low-cristobalite SiO2(101) (single-silanol coverage: 4.9 nm⁻²), band of the Si-O stretch of O bonded to Hf and Si (one mode per cell) at the reacting site after the step O-H* + Hf(MeCp)2Me(OMe) → O-Hf(MeCp)2(OMe)* + CH4, 1.6 nm² cell by r2SCAN+rVV10 (remark: not checked against measurements; the product may have lower forms) → infrared intensity per cell for polarization perpendicular to the surface 210 km/mol
monoclinic HfO2 (P2_1/c), complex formed by calcium substituting for hafnium and an oxygen monovacancy, charge -1, spin 1/2, on the O site with 3 Hf at a mean 2.08 Å, about C1 symmetry, nucleus: O with 3 Hf at 2.04 to 2.18 Å, 3.73 Å from the atom with the most spin by r2SCAN on HSE06 geometries (remark: in a test radical the isotropic part was over 25% off the all-electron value) → isotropic part of the ¹⁷O hyperfine tensor -9.16 MHz, anisotropic part b of the ¹⁷O hyperfine interaction (A∥ = a_iso + 2b) -1.71 MHz